Calculated properties

Compound; Space group; Functional; Result
orthorhombic MgScB4; Pmmm; PBEsol; "lattice parameter along the a axis 3.108 Å; unit cell dimension b 3.500 Å; c-axis lattice parameter 5.318 Å"
trigonal Ga2AlN2As; P3m1; PBEsol; "lattice parameter along the a axis 3.404 Å; c-axis lattice parameter 8.684 Å"